optB88-vdW//rev-vdW-DF2 gives CH3CHCH on the (321) surface of molybdenum (remark: the same calculation in rev-vdW-DF2 missed its lab check; some starts fell apart, so it may be short-lived) a formation energy referenced to gas-phase CH4 and H2 of 1.52 eV.
r²SCAN gives O interstitial in amorphous InGaZnO4 (at a site where it rests at charge 0 as a peroxide ion, with O bonded to Ga at 1.86 Å, Ga at 2.25 Å, and O bonded to Zn at 1.92 Å, Fermi level at the conduction band minimum, against ½O2) (remark: a learned potential made the glass; not checked against measurements, and a related check on crystals missed; one site in one model; includes a lasting rearrangement of the glass) an E_form, charge state 0 of 0.84 eV and an E_form, charge state -2 of -1.32 eV.
rev-vdW-DF2 gives CCHCHCCCH2CH2CO on the (0001) surface of ruthenium (remark: this method missed its lab check) an E_f [CH4(g)/H2O(g)/H2(g) reference] of 6.88 eV.
r²SCAN+rVV10//rev-vdW-DF2 predicts that Cp adsorbed on Al/Ni-terminated NiAl(110) precovered with 2.4 Ni(Cp) per nm² (A = 1.64 nm²) (remark: the same calculation in rev-vdW-DF2 missed its lab check on clean surfaces) has a formation energy referenced to gas-phase CH4 and H2 of 6.41 eV.